First-principles data

1. A-type Gd2O3, ε_biax = -1.6% in the (11-20) plane: DFT (r2SCAN) total magnetic moment per atom 2.80 μ_B/atom
2. Ir2MnTa (No. 47), ε_biax = +1.5% in the (001) plane: DFT (LDA) (remark: not the ground state) total magnetic moment per atom 0.00 μ_B/atom
3. Fe2TeS6 (P42/mnm), at 5 GPa: AM05 total magnetic moment per atom 0.36 μ_B/atom
4. CuGe2MnSr (No. 119), under uniaxial strain of +3% in the [001] direction: hybrid DFT (HSE06) total magnetic moment per atom 0.85 μ_B/atom
5. MnIrBi3 (Cmmm): DFT (r2SCAN) total magnetic moment per atom 0.78 μ_B/atom
6. CsCuSe3U (No. 63), ε_biax = +0.5% in the (100) plane: hybrid DFT (HSE06) total magnetic moment per atom 0.33 μ_B/atom
7. CoCuAl2 (P4/mmm), on the lattice of RuCuAl2: optB86b-vdW+SOC total magnetic moment per atom 0.15 μ_B/atom
8. HfN4VZr2 (No. 5), ferromagnetic: r2SCAN+rVV10 total magnetic moment per atom 0.26 μ_B/atom